When S on O's site in α-quartz SiO2 (P3221) (charge +1, spin 1/2, about C1 symmetry, nucleus: O with 2 Si at 1.62 Å, 3.31 Å from the atom with the most spin) is calculated with DD-PBE0 on HSE06 geometries, the isotropic part of the ¹⁷O hyperfine tensor is -5.57 MHz, the axial component of the ¹⁷O hyperfine tensor, (A∥ − A_iso)/2 is -1.74 MHz, the ¹⁷O C_Q is -5.37 MHz and the Voronoi atomic spin population ρ is 0.013 electrons.